formula  space group  theory  heat of formation [eV/atom]
KFe2Se2  C2/m  r²SCAN  -0.67
tetragonal Cl₄CuFe  I-4  r²SCAN+U  -0.92